V5AlC2 [Immm] / r²SCAN / depth of absorption at 30.4 nm by TDDFT: 21.0 nm / depth of absorption at 58.4 nm by TDDFT: 9.3 nm / reflectance at 30.4 nm by TDDFT: 0.34 % / reflectance at 58.4 nm by TDDFT: 19.5 %
In3GaSb4 [P-43m] / Boltzmann equation in r2SCAN+rVV10 / share of the lattice thermal conductivity that is tunnelling between modes at 300 K by the Boltzmann equation in r2SCAN: 0.94 % / ratio of the best direction's lattice thermal conductivity to the worst's at 300 K by the Boltzmann equation in r2SCAN: 1.00 / lattice thermal conductivity in its worst direction at 300 K by the Boltzmann equation in r2SCAN: 11.78 W/(m K) / mean width of the phonons, as a share of their frequency, at 300 K by the Boltzmann equation in r2SCAN: 0.83 % / mean lattice thermal conductivity in r2SCAN with dispersion forces at 300 K: 11.8 W/(m K)
Ag2BeSiTe4 [I-42m], temperature: 900, bands: hse06, carriers: holes, doping: 19 / phonons at Γ and the response to a field (r2SCAN) / static permittivity, as AMSET was given it: 11.6 / polar phonon's effective energy: 24 meV
D022 NbAl3 / G0W0@r2SCAN / lifetime of electrons at 2 eV by G0W0: 14.6 fs / inelastic mean free path of electrons at 2 eV by G0W0: 5.9 nm / inelastic mean free path of electrons at 5 eV by G0W0: 1.6 nm / lifetime of holes at 2 eV by G0W0: 11.2 fs / inelastic mean free path of holes at 2 eV by G0W0: 5.2 nm
ZnIn2SnP4 [I-42m] / r2SCAN+rVV10 / net moment: 0.0 μB per atom
β-GaTe, donors: 10, acceptors: 10, bias: 0.8 / HSE06 with spin-orbit coupling / calculated excess of its least direct gap over that gap: 0.62 eV / density-of-states mass of the n side's electrons: 0.59 mₑ
RbSb [P212121] / an independent-particle absorption spectrum (r2SCAN, shifted to HSE06's gap) / long-wave birefringence by independent particles: 0.513 / spread of the onset of absorption between polarisations: 0.48 eV / long-wave refractive index by independent particles: 2.72 / electronic permittivity by independent particles: 7.38 / calculated height of the onset of absorption above the band gap: 0.03 eV
Ce2ZrO6 [P-3m1] / the Bethe-Salpeter equation for an X-ray absorption spectrum (on r2SCAN's bands) (remark: at one of O's 3 sites) / cross-section at the first peak of the O K edge by the Bethe-Salpeter equation: 1.60 Mb
Na2ZnV2O7 [P-421m] / r2SCAN+rVV10 / volume: 14 Å³ per atom
Na4Ni3Sb2O10 [C2/m], (151) surface / r2SCAN+U / ionization potential: 4.7 eV
Na2In2GeS6 [Cc] / r²SCAN / electronic permittivity by r2SCAN: 4.40
V2WMo [Fm-3m] / r²SCAN / energy of formation: -0.1 eV per atom
black ZnP2 / DD-r2SCANH with spin-orbit coupling / excess of the least direct gap over the band gap by DD-r2SCANH: 0.00 eV
Mg5CdO6 [C2/m] / r²SCAN / energy of formation: -2.6 eV per atom
(001)-oriented Rb2Sb3Te6 surface [C2/m] / r2SCAN+rVV10 / work function: 1.7 eV
Nb2O3 [C2/c] / r2SCAN, with a core hole / mean O 1s binding energy with a core hole: 530.57 eV / range of the O 1s binding energies over the sites: 0.18 eV
HoNi2Si3 [I4/mmm] / r²SCAN / ratio of the second-greatest to the greatest of the three principal plasma energies: 1 / share of sunlight that a flat surface absorbs: 46 % / transmittance of daylight through a film 10 nm thick: 35 % / plasmonic quality −ε1/ε2 at 300 nm: 0.00 / reflectance at 300 nm: 46 % / contrast of the reflectance between polarisations at 300 nm: 4 points
PrNiSb [P63/mmc] / r²SCAN / energy of formation: -0.9 eV per atom
TiTe5 [Cmcm] / vdW-DF-cx / energy of formation: -0.4 eV per atom
NaGdBi [I4/mmm] / r2SCAN+rVV10 / volume: 33 Å³ per atom
Cu2MgIn2S5 [Cm] / r²SCAN / lattice thermal conductivity along a at 300 K by the Boltzmann equation in r2SCAN: 5.17 W/(m K) / lattice thermal conductivity along b at 300 K by the Boltzmann equation in r2SCAN: 6.35 W/(m K) / lattice thermal conductivity along c at 300 K by the Boltzmann equation in r2SCAN: 5.26 W/(m K) / free path beyond which half of the heat is carried at 300 K by the Boltzmann equation in r2SCAN: 147.3 nm / mean lattice thermal conductivity with one isotope of each element at 300 K by the Boltzmann equation in r2SCAN: 5.62 W/(m K) / share of the heat-carrying phonons' scattering that is by four-phonon collisions at 300 K by the Boltzmann equation in r2SCAN: 16.5 %
AgZn2InS4 [I-4] / HSE / calculated band gap: 2.1 eV [experiment: Ag0.5In0.5ZnS2 (alloy): optical gap = 1.95 eV (solid solution of ZnS and AgInS2)]
KSbB2O6 [Cc], gap: HSE06, wavelength: 589, thickness: 500 / an independent-particle absorption spectrum (r2SCAN, shifted to HSE06's gap) / calculated height of the onset of absorption above the band gap: 0.57 eV / refractive index at 589 nm: 1.68 / birefringence at 589 nm: 0.085
Ga2Hf5N3 [R-3m] / r²SCAN / volume: 15 Å³ per atom